1. Hf2NbSn (P4/mmm, no. 123): DFT-r2SCAN (remark: metallic, and in good metals electrons carry most of the heat) ratio of bulk to shear moduli (K/G) 2.28, longitudinal acoustic velocity 4.18 km s⁻¹, vt 2.20 km s⁻¹, Debye-averaged speed of sound 2.46 km s⁻¹, Debye temperature (ΘD) 266 K, minimum lattice contribution to the thermal conductivity 0.63 W/m-K
2. NiCoSe4 (C2/m): r2SCAN+rVV10 (remark: metallic, and in good metals electrons carry most of the heat) ratio of bulk to shear moduli (K/G) 2.38, longitudinal acoustic velocity 3.84 km s⁻¹, vt 1.99 km s⁻¹, Debye-averaged speed of sound 2.23 km s⁻¹, Debye temperature (ΘD) 254 K, minimum lattice contribution to the thermal conductivity 0.64 W/m-K
3. MnSn2TeO8 (Cmmm): r2SCAN+U (remark: metallic, and in good metals electrons carry most of the heat) ratio of bulk to shear moduli (K/G) 2.14, longitudinal acoustic velocity 6.89 km s⁻¹, vt 3.70 km s⁻¹, Debye-averaged speed of sound 4.13 km s⁻¹, Debye temperature (ΘD) 538 K, minimum lattice contribution to the thermal conductivity 1.5 W/m-K
4. La2Rh4Ge3P (P-4m2, no. 115): DFT-r2SCAN (remark: metallic, and in good metals electrons carry most of the heat) ratio of bulk to shear moduli (K/G) 2.52, longitudinal acoustic velocity 5.04 km s⁻¹, vt 2.57 km s⁻¹, Debye-averaged speed of sound 2.88 km s⁻¹, Debye temperature (ΘD) 325 K, minimum lattice contribution to the thermal conductivity 0.82 W/m-K
5. AgRhTeO6 (P-31c, no. 163): DFT-r2SCAN ratio of bulk to shear moduli (K/G) 3.88, longitudinal acoustic velocity 4.39 km s⁻¹, vt 1.92 km s⁻¹, Debye-averaged speed of sound 2.17 km s⁻¹, Debye temperature (ΘD) 280 K, minimum lattice contribution to the thermal conductivity 0.86 W/m-K
6. Ti2Ru5AlB2 (P4/mbm): DFT-r2SCAN (remark: metallic, and in good metals electrons carry most of the heat) ratio of bulk to shear moduli (K/G) 1.88, longitudinal acoustic velocity 7.11 km s⁻¹, vt 3.96 km s⁻¹, Debye-averaged speed of sound 4.41 km s⁻¹, Debye temperature (ΘD) 567 K, minimum lattice contribution to the thermal conductivity 1.6 W/m-K
7. ScMg2Pd9 (P4/mmm, no. 123): DFT-r2SCAN (remark: metallic, and in good metals electrons carry most of the heat) ratio of bulk to shear moduli (K/G) 3.31, longitudinal acoustic velocity 4.67 km s⁻¹, vt 2.17 km s⁻¹, Debye-averaged speed of sound 2.44 km s⁻¹, Debye temperature (ΘD) 292 K, minimum lattice contribution to the thermal conductivity 0.81 W/m-K
8. caesium aluminate (Fd-3m, no. 227): DFT-r2SCAN ratio of bulk to shear moduli (K/G) 1.93, longitudinal acoustic velocity 6.03 km s⁻¹, vt 3.34 km s⁻¹, Debye-averaged speed of sound 3.72 km s⁻¹, Debye temperature (ΘD) 432 K, minimum lattice contribution to the thermal conductivity 1.1 W/m-K
9. Li2SeO3 (P-1, no. 2): r2SCAN+rVV10 ratio of bulk to shear moduli (K/G) 1.38, longitudinal acoustic velocity 4.35 km s⁻¹, vt 2.64 km s⁻¹, Debye-averaged speed of sound 2.92 km s⁻¹, Debye temperature (ΘD) 380 K, minimum lattice contribution to the thermal conductivity 1.0 W/m-K
10. BaCr2S3 (Cmcm, no. 63): DFT-r2SCAN ratio of bulk to shear moduli (K/G) 2.16, longitudinal acoustic velocity 3.81 km s⁻¹, vt 2.04 km s⁻¹, Debye-averaged speed of sound 2.28 km s⁻¹, Debye temperature (ΘD) 240 K, minimum lattice contribution to the thermal conductivity 0.55 W/m-K
11. La10Ga5Br4 (I4/mcm, no. 140): r2SCAN+rVV10 (remark: metallic, and in good metals electrons carry most of the heat) ratio of bulk to shear moduli (K/G) 2.26, longitudinal acoustic velocity 3.46 km s⁻¹, vt 1.82 km s⁻¹, Debye-averaged speed of sound 2.04 km s⁻¹, Debye temperature (ΘD) 198 K, minimum lattice contribution to the thermal conductivity 0.42 W/m-K
12. Na2Cd3(P2O7)2 (P-1, no. 2): DFT-r2SCAN ratio of bulk to shear moduli (K/G) 2.35, longitudinal acoustic velocity 5.29 km s⁻¹, vt 2.76 km s⁻¹, Debye-averaged speed of sound 3.08 km s⁻¹, Debye temperature (ΘD) 398 K, minimum lattice contribution to the thermal conductivity 1.1 W/m-K